DFT results

CrHf2CN2 (P3m1)
functional: DFT-r2SCAN
DOS within ~0.4 eV of E_F: 0.161 states/eV per atom
spin polarization near the Fermi level: -55.54 %
maximum spin magnetic moment on a single atom: 2.014 Bohr magnetons